{"formula": "the gas-phase reaction ZnH(NEtMe) → Zn(NEtMe) + H", "xc": "a collision-limit estimate on CCSD(T)//PBE0-D3(BJ)", "remark": "not checked against measurements", "log10 k∞ (s⁻¹), upper bound, 200 °C": -21.9, "log10 k∞ (s⁻¹), upper bound, 300 °C": -15.1, "log10 k∞ (s⁻¹), upper bound, 400 °C": -10.3}
{"formula": "the gas-phase reaction Rh(iPr-amd)(C2H4)2 → Rh(iPr-amd)(C2H4) + C2H4", "case": "iPr-amd: N,N'-diisopropylacetamidinato", "xc": "a collision-limit estimate on r2SCAN-D4//PBE0-D3(BJ)", "remark": "not checked against measurements", "log10 k∞ (s⁻¹), upper bound, 200 °C": 1.5, "log10 k∞ (s⁻¹), upper bound, 300 °C": 4.6, "log10 k∞ (s⁻¹), upper bound, 400 °C": 6.7}
{"formula": "gas-phase reaction Te(OH) → Te + OH", "xc": "a collision-limit estimate on PBE0-D3(BJ)", "remark": "not checked against measurements; spin-orbit coupling is treated only roughly", "log10 k∞ (s⁻¹), upper bound, 200 °C": -11.8, "log10 k∞ (s⁻¹), upper bound, 300 °C": -7.1, "log10 k∞ (s⁻¹), upper bound, 400 °C": -3.7}
{"formula": "gas-phase reaction [Ca(NMe2)2]2 → 2 Ca(NMe2)2", "xc": "a collision-limit estimate on PBE0-D3(BJ)", "remark": "not checked against measurements", "log10 k∞ (s⁻¹), upper bound, 200 °C": -10.0, "log10 k∞ (s⁻¹), upper bound, 300 °C": -5.0, "log10 k∞ (s⁻¹), upper bound, 400 °C": -1.4}
{"formula": "gas-phase reaction NbCl4(OiPr) → NbCl4 + OiPr", "xc": "a collision-limit estimate on ωB97M-V//PBE0-D3(BJ)", "remark": "not checked against measurements; unsure, as CCSD(T) disagrees", "log10 k∞ (s⁻¹), upper bound, 200 °C": -15.1, "log10 k∞ (s⁻¹), upper bound, 300 °C": -9.0, "log10 k∞ (s⁻¹), upper bound, 400 °C": -4.8}
{"formula": "gas-phase reaction SnCl3(OiPr) → SnCl2(OiPr) + Cl", "xc": "a collision-limit estimate on ωB97M(2)//PBE0-D3(BJ)", "remark": "not checked against measurements", "log10 k∞ (s⁻¹), upper bound, 200 °C": -22.0, "log10 k∞ (s⁻¹), upper bound, 300 °C": -15.2, "log10 k∞ (s⁻¹), upper bound, 400 °C": -10.3}
{"formula": "the gas-phase reaction SnH2I2 → SnHI2 + H", "xc": "a collision-limit estimate on CCSD(T)//PBE0-D3(BJ)", "remark": "not checked against measurements", "log10 k∞ (s⁻¹), upper bound, 200 °C": -15.0, "log10 k∞ (s⁻¹), upper bound, 300 °C": -9.4, "log10 k∞ (s⁻¹), upper bound, 400 °C": -5.5}
{"formula": "the gas-phase reaction [Ag(NH2)]2 → 2 Ag(NH2)", "xc": "a collision-limit estimate on ωB97M-V//PBE0-D3(BJ)", "remark": "not checked against measurements", "log10 k∞ (s⁻¹), upper bound, 200 °C": -3.4, "log10 k∞ (s⁻¹), upper bound, 300 °C": 0.3, "log10 k∞ (s⁻¹), upper bound, 400 °C": 2.9}
{"formula": "gas-phase reaction [In(OH)]2 → 2 In(OH)", "xc": "a collision-limit estimate on r2SCAN-D4//PBE0-D3(BJ)", "remark": "not checked against measurements", "log10 k∞ (s⁻¹), upper bound, 200 °C": 0.4, "log10 k∞ (s⁻¹), upper bound, 300 °C": 3.4, "log10 k∞ (s⁻¹), upper bound, 400 °C": 5.5}
{"formula": "gas-phase reaction SiH3(SMe) → SiH3 + SMe", "xc": "a collision-limit estimate on PBE0-D3(BJ)", "remark": "not checked against measurements", "log10 k∞ (s⁻¹), upper bound, 200 °C": -19.6, "log10 k∞ (s⁻¹), upper bound, 300 °C": -13.1, "log10 k∞ (s⁻¹), upper bound, 400 °C": -8.5}
{"formula": "gas-phase reaction Ta(NtBu)(OiPr)3 → Ta(NtBu)(OiPr)2 + OiPr", "xc": "a collision-limit estimate on ωB97M-V//PBE0-D3(BJ)", "remark": "not checked against measurements", "log10 k∞ (s⁻¹), upper bound, 200 °C": -31.5, "log10 k∞ (s⁻¹), upper bound, 300 °C": -22.2, "log10 k∞ (s⁻¹), upper bound, 400 °C": -15.7}
{"formula": "gas-phase reaction Ga(nacnac) → Ga + nacnac", "case": "nacnac: N,N'-dimethyl-2,4-pentanediiminato", "xc": "a collision-limit estimate on ωB97M-V//PBE0-D3(BJ)", "remark": "not checked against measurements", "log10 k∞ (s⁻¹), upper bound, 200 °C": -24.0, "log10 k∞ (s⁻¹), upper bound, 300 °C": -16.7, "log10 k∞ (s⁻¹), upper bound, 400 °C": -11.5}
{"formula": "gas-phase reaction CrO2(OtBu)2 → CrO2(OtBu) + OtBu", "xc": "a collision-limit estimate on ωB97M-V//PBE0-D3(BJ)", "remark": "not checked against measurements; unsure, as CCSD(T) disagrees", "log10 k∞ (s⁻¹), upper bound, 200 °C": -9.7, "log10 k∞ (s⁻¹), upper bound, 300 °C": -4.3, "log10 k∞ (s⁻¹), upper bound, 400 °C": -0.5}
{"formula": "the gas-phase reaction SiF3(NEtMe) → SiF2(NEtMe) + F", "xc": "a collision-limit estimate on r2SCAN-D4//PBE0-D3(BJ)", "remark": "not checked against measurements", "log10 k∞ (s⁻¹), upper bound, 200 °C": -55.1, "log10 k∞ (s⁻¹), upper bound, 300 °C": -42.4, "log10 k∞ (s⁻¹), upper bound, 400 °C": -33.5}
{"formula": "gas-phase reaction Zr(NMe2)3(NEt2) → Zr(NMe2)3 + NEt2", "xc": "a collision-limit estimate on ωB97M-V//PBE0-D3(BJ)", "remark": "not checked against measurements", "log10 k∞ (s⁻¹), upper bound, 200 °C": -21.0, "log10 k∞ (s⁻¹), upper bound, 300 °C": -13.9, "log10 k∞ (s⁻¹), upper bound, 400 °C": -8.9}
{"formula": "gas-phase reaction GeCl3(NEtMe) → GeCl2(NEtMe) + Cl", "xc": "a collision-limit estimate on r2SCAN-D4//PBE0-D3(BJ)", "remark": "not checked against measurements", "log10 k∞ (s⁻¹), upper bound, 200 °C": -21.2, "log10 k∞ (s⁻¹), upper bound, 300 °C": -14.5, "log10 k∞ (s⁻¹), upper bound, 400 °C": -9.8}